formula  symmetry  case  theory  result
Hg3ZnTe4  R3m  Ag substituting for Hg (site 3 of 3), 1 in 12  r²SCAN  unit cell dimension a 4.537 Å; length of lattice vector c 44.89 Å; average of the 4 shortest interatomic distances from the doping site 2.742 Å; relative change in mean atomic volume -1.156 %
Ba1 Cu1 Sb1  P6_3/mmc, hexagonal  silicon on the antimony site, sublattice concentration 1/8  r²SCAN  unit cell dimension a 4.544 Å; length of lattice vector c 9.681 Å; average of the 3 shortest interatomic distances from the doping site 2.403 Å; relative change in mean atomic volume -1.203 %
Hf6InAl  P4/mmm  Pb substituting for Al, 1 in 4  r²SCAN  unit cell dimension a 4.384 Å; length of lattice vector c 8.760 Å; average of the 12 shortest interatomic distances from the doping site 3.124 Å; relative change in mean atomic volume 1.126 %
Ag13 Pd3  Amm2, orthorhombic  -  r²SCAN  unit cell dimension a 8.206 Å; unit cell dimension b 7.944 Å; length of lattice vector c 8.221 Å
HfTi4N  P-1  -  r²SCAN  unit cell dimension a 5.217 Å; unit cell dimension b 5.683 Å; length of lattice vector c 7.127 Å
Ca3 Pd1 Zn8  C2/m, monoclinic  -  r²SCAN  unit cell dimension a 9.317 Å; unit cell dimension b 5.376 Å; length of lattice vector c 9.204 Å
Ru1 Ta3  P4/mmm, tetragonal  -  r²SCAN  unit cell dimension a 3.204 Å; length of lattice vector c 6.568 Å; ρ_calc 15.86 g/cm3; mean nearest-neighbour distance 2.784 Å; mean Ru–neighbor distance (8 nearest neighbors) 2.770 Å
L12 AuCu3  Pm-3m, cubic  germanium on the gold site, sublattice concentration 1/8  r²SCAN  unit cell dimension a 3.728 Å; average of the 12 shortest interatomic distances from the doping site 2.604 Å; relative change in mean atomic volume -0.660 %
Cd3 Pb1 Se4  Pm, monoclinic  arsenic on the selenium site (site 1 of 4), doped with 6.25% arsenic  r²SCAN  unit cell dimension a 7.377 Å; unit cell dimension b 4.359 Å; length of lattice vector c 7.704 Å; average of the 4 shortest interatomic distances from the doping site 2.683 Å; relative change in mean atomic volume 1.287 %
Au1 Cu4 Zn4  I4/mmm, tetragonal  silver on the zinc site, sublattice concentration 1/12  r²SCAN  unit cell dimension a 7.965 Å; length of lattice vector c 3.765 Å; average of the 12 shortest interatomic distances from the doping site 2.700 Å; relative change in mean atomic volume 1.204 %
Cr1 La2 O6 Zn1  R-3, rhombohedral  aluminum on the zinc site, sublattice concentration 1/4  r²SCAN  unit cell dimension a 5.533 Å; length of lattice vector c 13.31 Å; average of the 6 shortest interatomic distances from the doping site 1.924 Å; relative change in mean atomic volume -1.102 %
Ca1 Mg3 Zn8  Cm, monoclinic  cadmium on the magnesium site (next to 3 Ca, 1 Mg and 12 Zn), sublattice concentration 1/9  r²SCAN  unit cell dimension a 9.037 Å; unit cell dimension b 5.218 Å; length of lattice vector c 9.147 Å; average of the 16 shortest interatomic distances from the doping site 3.148 Å; relative change in mean atomic volume 0.087 %
FeAl6  Cmcm  Ge substituting for Al (site 2 of 3), 1 in 24  r²SCAN  unit cell dimension a 7.357 Å; unit cell dimension b 6.405 Å; length of lattice vector c 8.731 Å; average of the 11 shortest interatomic distances from the doping site 2.748 Å; relative change in mean atomic volume 0.194 %
LaO2  P-1  -  r²SCAN  unit cell dimension a 3.950 Å; unit cell dimension b 6.022 Å; length of lattice vector c 6.982 Å; ρ_calc 5.827 g/cm3; mean nearest-neighbour distance 2.157 Å; shortest interatomic contact 1.369 Å
Ge3 Ni2 Sc1  I4/mmm, tetragonal  -  r²SCAN  unit cell dimension a 3.940 Å; length of lattice vector c 23.93 Å; ρ_calc 6.801 g/cm3; mean nearest-neighbour distance 2.405 Å; shortest interatomic contact 2.275 Å
As1 Ga1 In1 Sb1  P-4m2, tetragonal  -  r²SCAN  unit cell dimension a 4.322 Å; length of lattice vector c 12.30 Å